According to HSE06 hybrid DFT, CsAgAlF6 (No. 62) has a theoretical energy band gap of 2.72 eV. At the r2SCAN meta-GGA level, Rh5Ir4Pt (P4/mmm) shows a real part of the dielectric function at 633 nm of -32 and an imaginary dielectric function ε_2(633 nm) of 37. According to r2SCAN+rVV10, NaHoSe2 (R-3m) has an elastic stiffness C11 of 103 GPa, an elastic stiffness C12 of 25.6 GPa, an elastic stiffness C13 of 24.1 GPa, an elastic stiffness C33 of 65.4 GPa, an elastic stiffness C44 of 27.7 GPa and an elastic stiffness C14 of 6.9 GPa. At the r2SCAN meta-GGA level, Ba2SrMoO6 (No. 87) shows a volumetric mass density of 5.85 g/cm³. At the r2SCAN+U+rVV10 level, FrV2Br6 (C2/m) shows a volume magnetization μ_0M of 0.18 T and a spin polarisation at the Fermi level of 100 %. According to r2SCAN meta-GGA, Sr2Cu3Ga (No. 69) has an interband ε_2 at 0.5 eV of 90, an interband ε_2 at 0.75 eV of 43, an interband ε_2 at 1 eV of 25, an interband ε_2 at 1.25 eV of 22, an interband ε_2 at 1.5 eV of 23 and an interband ε_2 at 2 eV of 7.8. At the r2SCAN meta-GGA level, the Mössbauer hyperfine parameters of 99Ru in SrRuGa4 (No. 51) shows a Ru IS vs. Ru metal of -0.35 mm/s and a quadrupole coupling eQV_zz at the Ru site of 0.04 mm/s. At the r2SCAN meta-GGA level, La2Al3 (No. 64) shows a ⟨ε_2^inter⟩ (800–2500 nm) of 33.